compound  space group  system  theory  result
B4C2O12Sb2  P1, triclinic  -  r2SCAN+rVV10  calculated min. direct gap 2.94 eV
Ag4S3Zn  Pca21, orthorhombic  -  r²SCAN  crystallographic density D_x 6.11 g/cm3; decomposition energy ΔE_d (compound minus competing phases) 14 meV per atom; cohesive energy per atom 3.05 eV/atom
CaMg3Nb5  P4/nmm, tetragonal  -  r²SCAN  atomic volume 21.6 Å³/atom
AlGeMn2  I4/mmm, tetragonal  double counting: fixed, kelvin: 600  r2SCAN+DMFT at 600 K with a fixed double counting, paramagnetic  PM-state E_gap (DMFT) 0.0 eV; largest single-axis instantaneous local moment from dynamical mean-field theory 2.89 Bohr magnetons
Cl6Cs2HgMn  I4/mmm, tetragonal  -  HSE06  atomic volume 29.8 Å³/atom
AlMg3Mo6N12Ni  P312, trigonal  -  r²SCAN  G 182 GPa; modulus of elasticity 444 GPa
alpha-CrO4Sr2  -  -  r²SCAN  G 84 GPa; modulus of elasticity 212 GPa
YCoHfN3  C2/m  -  r2SCANh  calculated min. direct gap 0.68 eV; crystallographic density D_x 8.88 g/cm3